Simulation summary

[HSEsol] RaCu2Cl6 (Immm), on the lattice of RaAg2Cl6 (remark: doubtful: it relaxed to a cell whose proportions differ from the given one's by over 8%): near-Fermi-level density of states (DOS, window half-width ≈ 0.2 eV) = 0.172 states/eV per atom
[r²SCAN] LuPPt (P-6m2): near-Fermi-level density of states (DOS, window half-width ≈ 0.2 eV) = 0.328 states/eV per atom, average band velocity magnitude at EF = 6.372 10⁵ m/s, direction-averaged ωp = 4.629 eV, in-plane Drude plasma frequency = 4.537 eV, Drude ħω_p (c-axis component) = 4.809 eV, mean ρ0 × λ over crystal directions = 16.36 10⁻¹⁶ Ω m²
[PBEsol] HfRu3Zr2 (P4/mmm): near-Fermi-level density of states (DOS, window half-width ≈ 0.2 eV) = 0.288 states/eV per atom, G_Hill = 90.69 GPa, Hill-averaged Young's modulus = 236.8 GPa, elastic modulus C11 = 368.8 GPa, elastic modulus C12 = 117.1 GPa, elastic modulus C13 = 121.7 GPa
[HSE06] C2CuSbTi4 (P-6m2): near-Fermi-level density of states (DOS, window half-width ≈ 0.2 eV) = 0.534 states/eV per atom
[PBEsol] L12 Rh3V, uniaxial strain ∥ [001]: +1.2%: near-Fermi-level density of states (DOS, window half-width ≈ 0.2 eV) = 0.592 states/eV per atom, average band velocity magnitude at EF = 4.859 10⁵ m/s, energy relative to the unstrained structure = 1.933 meV atom⁻¹, uniaxial stress (+ tensile, − compressive) = 3.987 GPa
[HISS] CuGeSbTe (R3m), +1.2% shear strain between [0001] and [11-20]: near-Fermi-level density of states (DOS, window half-width ≈ 0.2 eV) = 0.061 states/eV per atom, energy relative to the unstrained structure = 0.328 meV atom⁻¹, τ = 0.326 GPa
[revTPSS] B2CoPt (Amm2): near-Fermi-level density of states (DOS, window half-width ≈ 0.2 eV) = 0.431 states/eV per atom, average band velocity magnitude at EF = 3.984 10⁵ m/s
[PBEsol] MgAlIn2 (I-4m2), -1.5% biaxial strain in the (001) plane: near-Fermi-level density of states (DOS, window half-width ≈ 0.2 eV) = 0.408 states/eV per atom, average band velocity magnitude at EF = 12.77 10⁵ m/s, average in-plane stress (tensile positive) = -1.104 GPa
[r²SCAN] Ti7InN2 (Fm-3m): near-Fermi-level density of states (DOS, window half-width ≈ 0.2 eV) = 1.039 states/eV per atom
[r²SCAN] BaIr2Ti2 (I4/mmm): near-Fermi-level density of states (DOS, window half-width ≈ 0.2 eV) = 0.944 states/eV per atom
[r2SCAN+rVV10] AlNZr2 (R-3m), lattice parameters set to Zr2InN values: near-Fermi-level density of states (DOS, window half-width ≈ 0.2 eV) = 0.391 states/eV per atom, average band velocity magnitude at EF = 4.573 10⁵ m/s
[HSE06] tetragonal YC2 (I4/mmm): near-Fermi-level density of states (DOS, window half-width ≈ 0.2 eV) = 0.223 states/eV per atom, average band velocity magnitude at EF = 10.57 10⁵ m/s